{"formula": "Ag9Au", "sg": "P4/mmm", "xc": "DFT (r2SCAN)", "lowest optical phonon at the zone centre (negative if imaginary) [cm⁻¹]": 29.00}
{"formula": "IrNi5", "sg": "Cmmm", "case": "-2.25% biaxial strain in the (010) plane, other dimensions held", "xc": "DFT (PBEsol)", "lowest optical phonon at the zone centre (negative if imaginary) [cm⁻¹]": 165.7}
{"formula": "Cd2Sn2As2BiSb", "sg": "C2", "case": "at 2 GPa", "xc": "r2SCAN+SOC", "computed band gap [eV]": 0.00}
{"formula": "LiAgPb2I6", "sg": "R3", "xc": "TASK", "electron effective mass [electron masses]": 0.68}